{"compound": "wurtzite aluminum nitride", "system": "point defect Co(Al), charge +1, spin 5/2, about C3v symmetry, nucleus: Al with 4 N at 1.88 to 1.92 Å, 3.13 Å from the atom with the most spin, mean of 6 alike", "method": "DD-PBE0 on HSE06 geometries", "remark": "the isotropic part lacks core polarization", "²⁷Al isotropic hyperfine coupling constant [MHz]": 1.19, "²⁷Al anisotropic hyperfine constant b (A∥ = a + 2b) [MHz]": 0.82}
{"compound": "alpha-Al2O3", "space_group": "R-3c", "system": "C on O's site next to Ga on Al's site, charge +3, spin 1/2, about C1 symmetry, nucleus: Al with 5 O at 1.76 to 2.08 Å and 1 C at 2.16 Å, 2.16 Å from the atom with the most spin", "method": "PBEsol on HSE06 geometries", "remark": "the isotropic part lacks core polarization", "²⁷Al isotropic hyperfine coupling constant [MHz]": 35.2, "²⁷Al anisotropic hyperfine constant b (A∥ = a + 2b) [MHz]": 4.74}